Computed values

When iron on a lattice site in Si (charge 0, spin 2, about Cs symmetry, nucleus: Si with 3 Si at 2.34 to 2.36 Å and 1 Fe at 2.44 Å, 2.44 Å from the atom with the most spin) is calculated with DFT-HSE06, the spin-up minus spin-down electron count in the atom's Voronoi cell is -0.105 electrons, the net s-electron spin within the atom's projector augmented-wave sphere is -0.007 electrons, the atomic p spin population ρp (PAW sphere) is -0.064 electrons and the d-projected spin magnetization within the atom's PAW sphere is 0.005 electrons.
We ran DD-PBE0 on HSE06 geometries on interstitial Ti in 4H-SiC (P63mc) (4H polytype, charge +1, spin 3/2, about C3v symmetry, nucleus: Ti with 6 C at 2.12 to 2.34 Å and 6 Si at 2.22 to 2.47 Å, part of the defect and with the most spin) and found that its spin-up minus spin-down electron count in the atom's Voronoi cell is 1.479 electrons.